With ωB97M-V/SMD//B3LYP-D4, we obtain for the second transition state in the aqueous cleavage of the Si-O bond of Si(NH2)3-OSiH3 (a cluster model of silicon oxynitride) by HF with HCl (3 further explicit waters, etchant at 1 mol/L, its parts already together, associative path; at this point: Si-O forms) a Wiberg bond order (WBO) of the silicon–oxygen bond to the leaving group of 0.68, an IAO charge on the central Si atom of 1.83 e, a q_IAO(leaving O) of -1.01 e and a bond order (Wiberg) of the nascent Si–O bond of 0.11. Calculations on IM3 in the aqueous-phase reaction of OH⁻ with the Si-O bond of Si(OSiH₃)F₂-OSiH₃ (SiO₂ cluster model) (6 further explicit waters, etchant at 1 mol/L, associative path; at this point: adduct) with ωB97M-V/SMD//B3LYP-D4 yield a Wiberg bond order (WBO) of the silicon–oxygen bond to the leaving group of 0.47, an IAO charge on the central Si atom of 1.87 e and a q_IAO(leaving O) of -0.96 e. Calculations on the SiO₂ cluster model Si(OSiH₃)₃-OSiH₃ in the intermediate state of its Si–O bond-breaking reaction with H₂PO₄⁻ in water (3 further explicit waters, etchant at 1 mol/L, associative path; at this point: adduct) with ωB97M-V/SMD//B3LYP-D4 yield a Wiberg bond order (WBO) of the silicon–oxygen bond to the leaving group of 0.65, an IAO charge on the central Si atom of 1.85 e and a q_IAO(leaving O) of -1.00 e. Calculations on the third transition state in the aqueous cleavage of the Si-O bond of SiF3-OSiH3 (a cluster model of SiO2) by NH2OH (by its O) (3 further explicit waters, etchant at 1 mol/L, associative path; at this point: Si-O forms) with ωB97M-V/SMD//B3LYP-D4 yield a Wiberg bond order (WBO) of the silicon–oxygen bond to the leaving group of 0.65, an IAO charge on the central Si atom of 1.98 e, a q_IAO(leaving O) of -1.02 e and a bond order (Wiberg) of the nascent Si–O bond of 0.06. With ωB97M-V/SMD//B3LYP-D4, we obtain for the third intermediate in the aqueous cleavage of the Si-O bond of SiF3-OAl(OH)3⁻ (a cluster model of a silicate of Al) by HF (3 further explicit waters, etchant at 1 mol/L, associative path; at this point: adduct) a Wiberg bond order (WBO) of the silicon–oxygen bond to the leaving group of 0.42, an IAO charge on the central Si atom of 2.00 e and a q_IAO(leaving O) of -0.85 e. With ωB97M-V/SMD//B3LYP-D4, we obtain for the first intermediate in the aqueous cleavage of the Si-O bond of SiF3-OSiH3 (a cluster model of SiO2) by F⁻ (4 further explicit waters, etchant at 1 mol/L, associative path; at this point: adduct) a Wiberg bond order (WBO) of the silicon–oxygen bond to the leaving group of 0.68, an IAO charge on the central Si atom of 2.04 e and a q_IAO(leaving O) of -1.02 e. Calculations on the second intermediate in the aqueous cleavage of the Si-O bond of Si(NH2)(OH)2-OSiH3 (a cluster model of silicon oxynitride) by HF2⁻ with NH4⁺ (3 further explicit waters, etchant at 1 mol/L, its parts already together, associative path; at this point: adduct) with ωB97M-V/SMD//B3LYP-D4 yield a Wiberg bond order (WBO) of the silicon–oxygen bond to the leaving group of 0.54, an IAO charge on the central Si atom of 1.87 e and a q_IAO(leaving O) of -0.99 e. With ωB97M-V/SMD//B3LYP-D4, we obtain for the second transition state in the aqueous cleavage of the Si-O bond of Si(OH)3-OPO(OH)2 (a cluster model of phosphosilicate glass) by HF2⁻ with NH4⁺ (3 further explicit waters, etchant at 1 mol/L, its parts already together, associative path; at this point: Si-O breaks and H transfer) a Wiberg bond order (WBO) of the silicon–oxygen bond to the leaving group of 0.23, an IAO charge on the central Si atom of 1.95 e and a q_IAO(leaving O) of -1.01 e. With ωB97M-V/SMD//B3LYP-D4, we obtain for the fifth transition state in the aqueous cleavage of the Si-O bond of Si(NH2)2(OH)-OSiH3 (a cluster model of silicon oxynitride) by H3PO4 with H3O⁺ (3 further explicit waters, etchant at 1 mol/L, its parts already together, associative path; at this point: Si-O forms) a Wiberg bond order (WBO) of the silicon–oxygen bond to the leaving group of 0.65, an IAO charge on the central Si atom of 1.84 e, a q_IAO(leaving O) of -1.01 e and a bond order (Wiberg) of the nascent Si–O bond of 0.09. Calculations on the second transition state for Si–O bond cleavage by aqueous F⁻ in the SiO₂ cluster model Si(OH)₂F-OSiH₃ (no further explicit waters, etchant at 1 mol/L, associative path; at this point: Si-O breaks) with ωB97M-V/SMD//B3LYP-D4 yield a Wiberg bond order (WBO) of the silicon–oxygen bond to the leaving group of 0.11, an IAO charge on the central Si atom of 2.04 e and a q_IAO(leaving O) of -1.13 e. With ωB97M-V/SMD//B3LYP-D4, we obtain for the second transition state in the aqueous cleavage of the Si-O bond of Si(OSiH3)2(OH)-OH (a cluster model of SiO2) by HF with H3PO4 (3 further explicit waters, etchant at 1 mol/L, its parts already together, associative path; at this point: H transfer) a Wiberg bond order (WBO) of the silicon–oxygen bond to the leaving group of 0.60, an IAO charge on the central Si atom of 1.91 e and a q_IAO(leaving O) of -0.79 e. With ωB97M-V/SMD//B3LYP-D4, we obtain for the first transition state in the aqueous cleavage of the Si-O bond of Si(OH)3-OB(OH)2 (a cluster model of borosilicate glass) by H3PO4 with H3O⁺ (3 further explicit waters, etchant at 1 mol/L, its parts already together, associative path; at this point: Si-O forms) a Wiberg bond order (WBO) of the silicon–oxygen bond to the leaving group of 0.64, an IAO charge on the central Si atom of 1.93 e, a q_IAO(leaving O) of -0.87 e and a bond order (Wiberg) of the nascent Si–O bond of 0.19.